Calculated properties

wurtzite InN (space group P63mc), interstitial Mn by r²SCAN -> Bader charge of the Mn atom (defect charge +3) 1.26 e, Bader charge of the Mn atom (defect charge +2) 1.13 e
cubic zinc monosulfide, Mn atom occupying a Zn lattice site by r²SCAN -> Bader charge of the Mn atom (defect charge 0) 1.23 e
Al2SbAs (space group P-4m2), interstitial Mn, an ordered alloy by r²SCAN+rVV10 -> Bader charge of the Mn atom (defect charge +2) 0.86 e, Bader charge of the Mn atom (defect charge +1) 0.51 e